BiI3 (P-31m), Mg on Bi's site by r2SCAN+rVV10 with HSE06 band edges (remark: further charges may be stable) -> zero-phonon line for electron capture in charge state 0 2.06 eV, d_FC (electron capture, initial charge state 0) 0.87 eV, mean energy of the phonons coupled to electron capture by a center of charge 0 14 meV, S (Huang–Rhys, lower bound) for e⁻ capture at q = 0 61.2, classical energy barrier to non-radiative electron capture by the defect in charge state 0 0.41 eV, vertical emission energy for radiative electron capture by the 0 state 1.20 eV